DFT results

the reaction 4 IrSi(s) + IrH(PF3)4(g) → Ir3Si(s) + 2 IrP2(s) + 3 SiF4(g) + 1/2 H2(g)
functional: optB88-vdW//rev-vdW-DF2
remark: this method missed its lab check, putting depositions too far uphill
reaction energy without zero-point or thermal corrections: -8.94 eV
free energy change of the reaction at 200 °C, 1 bar of each gas: -10.36 eV
free energy change of the reaction at 300 °C, 1 bar of each gas: -10.62 eV
free energy change of the reaction at 400 °C, 1 bar of each gas: -10.88 eV

Al at the coincidence interface of Ir(111) with Ta-terminated WC-type TaN(0001), one solute atom per 1.02 nm², matched at 16:13 surface cells, rotated by 13.9°, TaN strained by 2.7% and 2.7%
functional: PBEsol
remark: the same calculation in r2SCAN missed its lab check; an idealized interface, with no sites tried inside the TaN; the conductor would break within itself first
change in Griffith work of interfacial separation per solute atom (Rice-Wang, negative if embrittling), solute on the iridium fracture surface: -0.49 eV

Ru(tmm)(CO)3 adsorbed on Ru(0001) precovered with 10.1 O per nm², 1.59 nm² cell, tmm: trimethylenemethane
functional: rev-vdW-DF2
shortest Ru(adsorbate)–Ru(surface) bond length: 2.78 angstrom
smallest bond length between C of the adsorbate and Ru of the surface: 2.01 angstrom
largest Ru-C bond length inside the adsorbate: 2.51 angstrom
r_max(C–C), adsorbate-internal bonds: 1.45 angstrom
largest C-O bond length inside the adsorbate: 1.18 angstrom

cubic GaP, Fe interstitial
functional: r2SCAN with HSE06 band edges
remark: a lower state may be missing; less sure for a partly filled d or f shell
charge-state transition level (2+/+) referenced to the VBM: 0.37 eV
charge-state transition level (2+/+) under the CBM: 1.89 eV
charge-state transition level (+/0) referenced to the VBM: 1.37 eV
charge-state transition level (+/0) under the CBM: 0.89 eV

the gas-phase dissociation iPrNH2⁺ → iPr⁺ + NH2, parent molecule: isopropylamine
functional: ωB97M-V//ωB97X-D3(BJ)
remark: not checked against measurements
dissociation energy (T = 0 K): 2.21 eV

monoclinic HfO2, N replacing O paired with the F interstitial, charge -1, spin 1/2, on the O site with 3 Hf at a mean 2.08 Å, about C1 symmetry, nucleus: O with 3 Hf at 2.04 to 2.09 Å, 2.44 Å from the atom with the most spin
functional: PBEsol on HSE06 geometries
remark: this charge is never the stable one
isotropic hyperfine interaction with the oxygen-17 nucleus: -28.6 MHz
axial component of the ¹⁷O hyperfine tensor, (A∥ − A_iso)/2: -14.2 MHz
¹⁷O quadrupole coupling constant: 0.72 MHz
Voronoi atomic spin population ρ: 0.088 electrons

In-Ga-Zn oxide (amorphous, 2:1:3 metal atomic ratio), H atom (neighbours Zn at 1.70 Å (which has 4 O), In at 2.02 Å (5 O); nearest O at 2.28 and 2.49 Å) with the most spin in its sphere at interstitial H (charge 0; as H on metal; nearest metals Zn at 1.7 Å, In at 2.0 Å, Zn at 2.8 Å, Zn at 2.9 Å and Zn at 3.0 Å)
functional: HSE06 on r2SCAN geometries
remark: a learned potential made the glass; the structure isn't a minimum in HSE06; this form is never the stable one in HSE06
s-orbital spin population in the atom's PAW sphere: 0.210 electrons

hydroxylated α-Al2O3(0001), with 15.3 bridging OH per nm², band of the bend of OH bonded to two Al and Hf (mixed with the skeletal bend at CH bonded to two C; the 3rd highest in wavenumber of 3 such; 3 modes per cell) at the reacting site after the step O-H* + Hf(MeCp)2Me(OMe) → O-Hf(MeCp)2(OMe)* + CH4, 1.4 nm² cell
functional: PBEsol
remark: not checked against measurements; the product may have lower forms; rough, from few k-points
in-plane IR intensity per cell (x + y): 340 km/mol

methylated a-SiO2 slab modeling SiOCH, bearing 2.8 Si-CH3 groups and 1.4 OH groups per nm², reaction O-H* + Ru(chd)(CO)3 → O-Ru(CO)3(chd·H)* (Ru(chd)(CO)3 = tricarbonyl(1,3-cyclohexadiene)ruthenium) at a full inhibitor layer of bis(dimethylamino)dimethylsilane (bound by SiMe2(NMe2)2 + H* → SiC4H12N* + C2H7N; 0.7 per nm²), 1.45 nm² cell, gas at 10 Pa
functional: transition-state theory on optB88-vdW//r2SCAN+rVV10
remark: not checked against measurements; from a constrained structure, not a true saddle; one patch of a glass that a learned potential made; the final products' energy is unknown; the slab may have a lower form; with estimated vibrations
log10(net TOF / s⁻¹) at 150 °C, without competing reactions: -32.9
log10(net TOF / s⁻¹) at 250 °C, without competing reactions: -27.1
log10(net TOF / s⁻¹) at 350 °C, without competing reactions: -23.1

Nb(cyclo[CCHCHCHCH])* → Nb* + cyclo[CCHCHCHCH]* on Si-terminated NbSi2(10-12)
functional: r2SCAN+rVV10//rev-vdW-DF2
remark: this method puts whole depositions too far uphill; the surface itself rearranges
Δ_rE for separately adsorbed species: 1.20 eV

gaseous Rh(O2CH)2, name: bis(formato)rhodium
functional: ωB97M-V//ωB97X-D3(BJ)
ΔE for anion relaxation from the neutral equilibrium structure: -0.10 eV

gaseous MoO2(Me-amd)2, name: bis(N,N'-dimethylacetamidinato)dioxomolybdenum
functional: binary-encounter-Bethe (BEB) theory on Hartree-Fock orbitals with an ωB97M-V threshold
remark: not checked against measurements; Hartree-Fock's electronic state may differ from DFT's
total EI cross section (50 eV): 30.6 Å²
total EI cross section (70 eV): 33.3 Å²
total EI cross section (100 eV): 33.2 Å²
total EI cross section (200 eV): 27.2 Å²
total EI cross section (500 eV): 16.4 Å²
total EI cross section (1000 eV): 10.0 Å²